{"compound": "hydrogenated amorphous silicon carbonitride (SiCN:H) with 39% H (modelled as Si36N22C28H54)", "system": "reaction Si-C + HBr → Si-Br + H-C of one molecule with one Si-C bond, at one 1.87 Å bond picked as typical, with the attacked Si bonded to 1 N and 3 C, and the leaving C to 2 H and 2 Si at angles of 105°, 113° and 117° to the bond", "method": "rev-vdW-DF2 on r2SCAN+rVV10 geometries", "remark": "not checked against measurements; the glass is a bond-switching model", "reactant complex energy with respect to the isolated molecule and the empty glass [eV]": -0.44}
{"compound": "amorphous SiO2 network", "system": "reaction Si-O + HBr → Si-Br + H-O of one molecule with one Si-O bond, representative scissile bond of 1.6 Å, attacked Si center 4-fold coordinated by O, departing O 2-fold by Si with a bond angle of 165°", "method": "r2SCAN+rVV10", "remark": "not checked against measurements; a learned potential made the glass", "reactant complex energy with respect to the isolated molecule and the empty glass [eV]": -0.45}
{"compound": "porous low-k organosilicate glass (SiCOH) with two methyl groups per three Si atoms (simulated as Si27C18O45H54)", "system": "reaction Si-CH3 + HCl → Si-Cl + CH4 of one molecule with one Si-CH3 bond, at one 1.84 Å Si–C linkage selected for a low-energy final state, target Si bonded to 3 O and 1 C, leaving C to 3 H and 1 Si, with Si–C–X angles of 110°, 111° and 111°", "method": "r2SCAN+rVV10", "remark": "not checked against measurements; the glass is a bond-switching model", "reactant complex energy with respect to the isolated molecule and the empty glass [eV]": -0.41}
{"compound": "hydrogenated amorphous silicon carbide (SiC:H) with 42% H (modelled as Si40C44H60)", "system": "reaction Si-H + H2O → Si-OH + H2 of one molecule with one Si-H bond, at one 1.49 Å bond picked for a low transition state, with the attacked Si bonded to H at 1.49, C at 1.86, C at 1.90 and C at 1.92 Å, and the leaving H to 1 Si", "method": "rev-vdW-DF2 on r2SCAN+rVV10 geometries", "remark": "not checked against measurements; the glass is a bond-switching model", "reactant complex energy with respect to the isolated molecule and the empty glass [eV]": -0.36}